Simulation summary

PET-MAD-S 1.6 (machine-learned potential) run on BePbS2 [Pmc2_1] finished: lowest zone-center optical phonon frequency (negative if imaginary) = 41.76 cm-1
PET-OMat-S (machine-learned potential) run on MgGa5 [P-62m] finished: V/N = 19.0 Å³ per atom
PET-OMAD-S (machine-learned potential) run on wurtzite GaN finished: average κ_L at 300 K = 214.4 W/mK, lattice thermal conductivity κ_⊥ (normal to c) at 300 K = 217.1 W/mK, c-axis lattice thermal conductivity at 300 K = 209.0 W/mK, lattice thermal conductivity (κ_xx + κ_yy + κ_zz)/3 at 300 K with one isotope per element = 280.7 W/mK; vs experimental value: thermal conductivity 2.2 W/(cm K) (wurtzite, 300 K), thermal conductivity 215 W/(m K) (wurtzite, in the basal plane, low defect density, natural isotopes), thermal conductivity 200 W/(m K) (along c)
SCAN+rVV10 run on In5P3As2 [C2] finished: V/N = 26.4 Å³ per atom
DFT-PBEsol run on ZrTiSi2 [P2_1/m] finished: v_t (polycrystal) = 4.416 km s⁻¹, θ_D from elastic constants = 578.3 K
DFT-PBEsol run on K2HgSiSe4 [I-42m], -2.4% uniaxial strain along [001] finished: computed energy gap = 1.80 eV
DFT (r2SCAN) run on Y6C3Se2S [C2/m], P = 4.5 GPa finished: lowest zone-center optical phonon frequency (negative if imaginary) = 131.0 cm-1
hybrid DFT (HSE06) run on In2AlNSb2 [P3m1] finished: DOS near E_F (about ±0.2 eV) = 0.126 states/eV per atom
DFT-PBEsol run on Pt4Pb [I4/m] finished: lowest zone-center optical phonon frequency (negative if imaginary) = 73.68 cm-1
hybrid DFT (HSE06) run on V3MoSe2Te6 [P3m1] (remark: doubtful: it includes the strain energy of another functional's geometry) finished: formation energy per atom = -0.52 eV per atom
DFT-PBEsol run on BaSrPt2Ga2 [P-3m1] finished: K_0 = 66 GPa
DFT (r2SCAN) run on CuNiP [P4/nmm] finished: formation energy per atom = -0.27 eV per atom